DFT results

CMo2 (P-3m1) by MACE-MPA-0 (machine-learned potential) -> lowest optical phonon frequency at Γ (imaginary shown as negative) 109.0 cm⁻¹
GaB3N4 (P-43m) by PBEsol+D4 -> average volume per atom 7.1 Å^3/atom
In3GaTe2SeS (Cm) by r2SCAN+rVV10 -> average volume per atom 31.3 Å^3/atom
Sc2GeSe4 (Fd-3m) by LDA -> average volume per atom 24.3 Å^3/atom
Ba2Sn3O8 (C2/m), -0.75% biaxial strain in the (001) plane by PBEsol (remark: without LO-TO splitting) -> highest phonon wavenumber at q = 0 (without LO–TO splitting) 595 cm⁻¹
ScZrRuRh (P4mm) by HSE12 -> calculated E_g 0.00 eV
MoMnIrSi (Imm2) by vdW-DF-C09 -> calculated E_g 0.00 eV
MgCuTeF (P4/nmm) by PET-MAD-S 1.6 (machine-learned potential) -> G_H 14.63 GPa, polycrystalline Young's modulus (Hill) 41.06 GPa, C11 126.3 GPa, C12 43.51 GPa, C13 41.86 GPa, C33 131.8 GPa
Li6SbAs (P-6m2), 1 + 1 superlattice by PBEsol -> average volume per atom 17.5 Å^3/atom
Sr2SnO4 (Cmce) by r2SCAN -> a 5.717 angstrom, b 12.54 angstrom, c-axis lattice parameter 5.807 angstrom, density 5.713 g/cm³, average nearest-neighbor distance ⟨d_NN⟩ 2.155 angstrom, mean Sn–neighbor distance (6 nearest neighbors) 2.052 angstrom
Mg3HgZn2S2Se4 (P1) by r2SCAN+D4 -> electron effective mass 0.19 m_e
Nb5Ag (Cmmm), -1.5% uniaxial strain along [100] by PBEsol -> average volume per atom 17.3 Å^3/atom